SiCl4 + SiH2 → SiH2ClSiCl3 (insertion, gas phase) by PBE0-D3(BJ)//ωB97X-D3(BJ) => reaction enthalpy ΔH_r (298 K) -246.1 kJ mol⁻¹
Si–N bond cleavage by HF2⁻ at Si(NH2)2-NH in the Si(NH2)2NH(SiH2NH)2 ring (silicon nitride cluster model) in aqueous solution, explicit solvation by 3 further H2O, 1 mol dm⁻³ etchant, by an associative mechanism by PBE0-D3(BJ)/SMD//B3LYP-D4 (remark: this method missed its lab check; in ωB97M-V/SMD it lies below a neighboring minimum, so is no barrier from that side) => Gibbs free energy change from the isolated reactants to the second transition state (hydrogen transfer) at 25 °C 35.5 kJ mol⁻¹, relative Gibbs energy of the third transition state (hydrogen transfer, 25 °C, separated reactants = 0) 37.3 kJ mol⁻¹
AuCd-type MoIr by HSE (remark: not checked against measurements) => product of bulk resistivity and electron mean free path for current along a, with constant mean free path 6.60 ×10⁻¹⁶ Ω m², ρ₀λ product along b (constant mean free path approximation) 6.14 ×10⁻¹⁶ Ω m², (ρ₀λ)_c, constant mean free path 8.62 ×10⁻¹⁶ Ω m², product of bulk resistivity and electron mean free path, averaged over current directions, with constant mean free path 6.97 ×10⁻¹⁶ Ω m²
gas-phase reaction CoCp(CO)2 + H2O → Co(OH)(CO)2 + CpH by transition-state theory on r²SCAN-D4//PBE0-D3(BJ) (remark: not checked against measurements; the saddle lies below the separated products; a ground state's spin is unsure; the products need a change of spin; the barrier from the reactants' complex may be much higher) => log10 of the pseudo-first-order rate constant in s⁻¹ at 100 Pa of co-reactant and 200 °C -13.7, log10 of the pseudo-first-order rate constant in s⁻¹ at 100 Pa of co-reactant and 300 °C -10.8, log10 of the pseudo-first-order rate constant in s⁻¹ at 100 Pa of co-reactant and 400 °C -8.8
aqueous conversion of [TeO2(HO2)(OH)3]²⁻ (octahedral, singlet, ligand bound by 1 O, protonated at O) to [TeO3(HO2)(OH)]²⁻ (trigonal bipyramidal, singlet, ligand bound by 1 O, protonated at O), balanced by liquid water; ligand, in any protonation state: peroxide by PBE0-D3(BJ)/SMD//B3LYP-D4 with no outer waters (remark: not checked against measurements) => standard Gibbs energy change (ΔG°, 25 °C) 8.8 kJ mol⁻¹
rutile stannic oxide in #136, bismuth-for-tin substitution by r²SCAN (remark: this charge state isn't settled) => shortest Bi–O bond length, q = -1 2.22 Å, off-center distance of the Bi dopant, charge state -1 0.00 Å
ferroelectric orthorhombic (Pca2_1) ZrO2 with 4.69% uncompensated oxygen vacancies (per O site), Pbcm-mediated uniform switching, O displaced through the metal planes, Zr32O61 supercell, no external stress by r²SCAN (remark: not checked against measurements) => ferroelectric switching barrier 115.7 meV per formula unit, energy of the polarization-reversed state with respect to the starting state, for a fixed dopant arrangement 2.0 meV per formula unit, P_sp (half the switching charge along c) 65.0 μC cm⁻²
o-HfO2 (Pca2₁, polar), (101)-oriented film under +2% epitaxial (biaxial) strain, coherent switching in which polar and spacer layers interchange by DFT-LDA (remark: the same calculation in r2SCAN+rVV10 missed its lab check; another path to the same state is lower; real films switch at far lower fields) => E_c,int from the path's maximum slope, forward direction 21.6 MV/cm, intrinsic coercive field for backward switching, from the steepest slope of the energy path 21.6 MV/cm
L12 Pt3Sn in #221, r2SCAN-relaxed structure by r²SCAN + SOC + Boltzmann transport with a constant mean free path (remark: not checked against measurements; the lattice has imaginary phonons at 295 K in one or more functionals) => orbital contribution to the transverse MR ratio (3-axis avg., B·λ = 100 T·nm) 1.5 %, orbital contribution to the transverse MR ratio (3-axis avg., B·λ = 1000 T·nm) 70 %, relative resistivity change from orbital motion in a longitudinal magnetic field, averaged over three axes at Bℓ = 100 T nm 0.45 %, relative resistivity change from orbital motion in a longitudinal magnetic field, averaged over three axes at Bℓ = 1000 T nm 9.0 %
amorphous TiO2 with 4.1 OH/nm², HfCl4 adsorbed on a full inhibitor layer of bis(dimethylamino)dimethylsilane (bound by SiMe2(NMe2)2 + H* → SiC4H12N* + C2H7N; 2.0 per nm²), 1.46 nm² surface unit cell by r²SCAN+rVV10 (remark: not checked against measurements; one patch of a glass that a learned potential made) => E_ads of the molecule (negative = bound) -1.28 eV
transfer of SiH from adsorbed cyclo[C(CH2CH3)(SiH)CHCHCHCH] to the (Ni,Si)-terminated (111) face of NiSi to leave an adsorbed EtCp ligand by harmonic transition-state theory on RPBE//rev-vdW-DF2 => log10 k_b (s⁻¹ per site, unit coverages) at 300 °C 1.2
amorphous indium gallium zinc oxide with an atomic ratio of In:Ga:Zn = 5:1:3, Zn atom (bonded to 4 O; 3.20 Å from the defect) at an O vacancy (charge +2; the missing O was bonded to 3 In and 1 Zn; nearest metals Zn at 2.1 Å, In at 2.5 Å, In at 2.8 Å, In at 2.9 Å and Zn at 3.2 Å) by LAK on r²SCAN geometries (remark: such values missed their lab check; a learned potential made the glass; includes a lasting rearrangement of the glass) => ⁶⁷Zn NMR quadrupolar coupling parameter C_Q -8.0 MHz
gas-phase dissociation AlBr3(OMe2) → AlBr3 + Me2O by CCSD(T)//ωB97X-D3(BJ) (remark: not checked against measurements) => BDE at 0 K 1.38 eV
gas-phase dissociative electron attachment e⁻ + (COF)2 → FCO⁻ (much stretched) + FCO, parent molecule: oxalyl fluoride by CCSD(T)//ωB97X-D3(BJ) (remark: not checked against measurements) => 0 K thermochemical threshold energy 1.27 eV
copper (Cu) in #225, free-standing 0.76 nm thick (110) film, slab of 6 atomic layers, ordered F adlayer (5.5 atoms/nm²) on the top surface by RPBE on rescaled r²SCAN geometries => density of states at the Fermi energy per conductor atom 0.347 states/(eV atom)
the gas-phase dissociative ionization e⁻ + Ta(NMe2)2 → Ta(NMe2)⁺ + NMe2 + 2 e⁻ by B2GP-PLYP-D3(BJ)//ωB97X-D3(BJ) (remark: not checked against measurements; a ground state's spin is unsure) => 0 K thermochemical threshold energy 10.59 eV
formation of the [TeO(OH)5]⁻ anion by H⁺ release from aqueous [Te(OH)6] by PBE0-D3(BJ)/SMD//B3LYP-D4 with 12 explicit outer waters (remark: the same calculation in ωB97M-V/SMD missed its lab check; the method's mean absolute error on like measurements is 2.2 log units) => pKa (25 °C) 5.4
amorphous Ta2O5 with 4.7 OH per nm², reaction [C6H6N]* + Ru(tmm)(CO)3 → [C6H6N]Ru(tmm)(CO)2* + CO (Ru(tmm)(CO)3 = tricarbonyl(trimethylenemethane)ruthenium) at a full inhibitor layer of aniline (bound by aniline + OH* → C6H6N* + H2O; 3.9 per nm²), less one molecule per cell,, 1.27 nm² cell, gas at 10 Pa by transition-state theory on rev-vdW-DF2//r²SCAN+rVV10 (remark: not checked against measurements; from a constrained structure, not a true saddle; one patch of a glass that a learned potential made; the slab has a lower form; with estimated vibrations) => log10 of the net turnover frequency in s⁻¹ at 150 °C, neglecting competing reactions -24.9, log10 of the net turnover frequency in s⁻¹ at 250 °C, neglecting competing reactions -20.4, log10 of the net turnover frequency in s⁻¹ at 350 °C, neglecting competing reactions -17.4
the gas-phase reaction MoCp(allyl)(CO)2 + NH3 → Mo(allyl)(NH2)(CO)2 + CpH by r²SCAN-D4//PBE0-D3(BJ) (remark: not checked against measurements; the saddle lies below the separated products; the barrier from the reactants' complex may be much higher) => enthalpy of activation at 298 K (one step, relative to separated reactants) 181.8 kJ mol⁻¹
diamond cubic Si in Fd-3m, Al on Si's site next to B on Si's site, in its lowest form at each charge by HSE => ΔE_form at ε_vol = -1.5% (hydrostatic), q = -1, E_F at VBM -113 meV, ΔE_form at ε_vol = +1.5% (hydrostatic), q = -1, E_F at VBM 104 meV, change in defect formation energy at -2% biaxial strain in the (001) plane, most favorable orientation, charge state -1, Fermi level at the VBM -327 meV, change in defect formation energy at +2% biaxial strain in the (001) plane, most favorable orientation, charge state -1, Fermi level at the VBM -26 meV, strain-induced shift in formation energy for the lowest-energy defect orientation, uniaxial stress along [110], -1% strain, q = -1, E_F = E_VBM -144 meV, strain-induced shift in formation energy for the lowest-energy defect orientation, uniaxial stress along [110], +1% strain, q = -1, E_F = E_VBM -16 meV
amorphous Al2O3 surface with an F coverage of 7.2 nm⁻², reaction Al* + F* + SiCl4(g) → AlCl* + SiFCl3(g) at a top Al atom (originally bonded to 2 O and 2 F), surface unit cell of 1.11 nm² by ωB97M-V//r²SCAN+rVV10 (remark: not checked against measurements; one patch of a glass that a learned potential made; the surface is metastable, as it has a lower form) => ligand-uptake reaction energy -0.32 eV
GaN in the P63mc structure containing 9.2×10²⁰ tellurium impurities per cubic centimeter on 2.08% of the nitrogen lattice positions, periodic neutral impurities, r2SCAN lattice of the undoped host, spin-orbit coupling neglected by HSE06 on r²SCAN geometries (remark: not checked against measurements) => Ω_cell × rms electron–dopant matrix element M_kk′ for k and k′ 0.61 Å⁻¹ apart at 1.21 eV from the band edge 110 eV Å³
perovskite polymorph of SrZrO3, biaxially strained (110) film, ε = -2%, Pnma structure, pseudocubic axes a_pc ≤ b_pc by PBEsol on r²SCAN+rVV10 geometries (remark: not checked against measurements) => average strontium Born charge along a 2.51 e, bb component of the Born effective charge tensor averaged over Sr sites 2.51 e, ⟨Z*_cc⟩ of Sr 2.43 e, average zirconium Born charge along a 5.90 e, bb component of the Born effective charge tensor averaged over Zr sites 5.90 e, ⟨Z*_cc⟩ of Zr 6.02 e
CO adsorbed on bare α-MoO3(010), coverage 0.77 per nm², intact by RPBE-D3//r²SCAN+rVV10 (remark: electrons probably enter the slab's conduction band, so it's sensitive to the cell and method; at best metastable, as a reacted form is lower in r2SCAN+rVV10; a bond of the surface opens) => E_ad (negative values indicate attraction to the surface) -0.09 eV
Hf3Ir5B2 in #127, r2SCAN-relaxed structure by r²SCAN + SOC + Boltzmann transport with a constant mean free path (remark: not checked against measurements) => orbital contribution to the transverse MR ratio (3-axis avg., B·λ = 100 T·nm) 1.0 %, orbital contribution to the transverse MR ratio (3-axis avg., B·λ = 1000 T·nm) 67 %, relative resistivity change from orbital motion in a longitudinal magnetic field, averaged over three axes at Bℓ = 100 T nm 0.37 %, relative resistivity change from orbital motion in a longitudinal magnetic field, averaged over three axes at Bℓ = 1000 T nm 14 %
cadmium(II) telluride (CdTe) in #216, coherent twin boundary on (111), rotational twin, ε_zz = +3% (z normal to the twin plane), with the work term at that fixed stress included by HSE06 on r²SCAN geometries (remark: not checked against measurements) => planar fault energy 3.4 mJ/m²
amorphous HfO2 on amorphous In3GaZn2O8, mean line of the regular Ga atoms inside the amorphous In3GaZn2O8 in a stack by PBEsol on HSE06 geometries (remark: one small model of the interface) => standard deviation of per-atom Ga 2p shifts in the initial-state approximation 0.10 eV
amorphous In-Ga-Zn oxide (In:Ga:Zn = 3:1:2), O atom (bonded to 4 In at 2.08 to 2.63 Å), defect-free, quenched sample 6 by r²SCAN with semicore states (remark: such values missed their lab check; a learned potential made the glass) => ¹⁷O quadrupole coupling constant (C_Q) -2.62 MHz
half-Heusler MgNiBi in F-43m by r²SCAN (remark: not checked against measurements) => combined area of the spin-up and spin-down Fermi surfaces 27.3 Å⁻², v_F (Fermi-surface average) 7.40 ×10⁵ m/s, density of states at the Fermi level 0.473 states/(eV atom)
AlN(0001) with a mixed 3:1 NH2:NH3 termination, one group on every top Al atom, reaction N-H* + MoCp2H2 → N-MoH2(C5H5)* + CpH (MoCp2H2 = bis(cyclopentadienyl)dihydridomolybdenum), 1.00 nm² surface unit cell by HSE06-D3(BJ)//r²SCAN+rVV10 (remark: not checked against measurements; other bonds change too; the polar slab has an unscreened field) => E(separated products) − E(separated reactants) 0.91 eV
polar orthorhombic (Pca21) HfO2 with Ga on 12.5% of the cation sites and Ta on 12.5% of the cation sites, stress-free, one quasi-random Hf24Ga4Ta4O64 cell by r²SCAN+rVV10 => ⟨ε^S⟩, static relative permittivity 23.6, clamped static relative permittivity along a (long axis) 19.2, strain-clamped static dielectric constant ε_bb 26.2, static dielectric tensor component ε_33 at fixed strain, with 3 along the polar axis c 25.5
Mg in the Mo Σ17 (530)[001] symmetric tilt GB (bcc), on a Mo site at a distance of 1.9 Å from the grain boundary plane, 1 solute atom per 0.87 nm² of boundary by r²SCAN (remark: this method missed its lab check) => solute segregation energy, referenced to a substitutional site in bulk Mo (negative values favour segregation) -0.36 eV